{"compound": "IrO₃", "space_group": "R-3c", "system": "Br in an interstitial position", "method": "DFT-r2SCAN", "remark": "with the framework broken", "E_bind (single Br interstitial) [eV]": -2.83}
{"compound": "IrB", "space_group": "P-6m2", "system": "Br in an interstitial position", "method": "DFT-r2SCAN", "remark": "for that concentration alone, with the framework broken", "E_bind (single Br interstitial) [eV]": -4.71}
{"compound": "orthorhombic Ru₂Ge₃", "system": "Br in an interstitial position", "method": "DFT-r2SCAN", "remark": "may include the filling of a band, with the framework broken", "E_bind (single Br interstitial) [eV]": -6.00}